[r2SCAN meta-GGA] orthorhombic BaPdS2 in #63: volume = 25.9 Å3/atom
[r2SCANh] Rb2PtTe2 in Immm: volume = 35.2 Å3/atom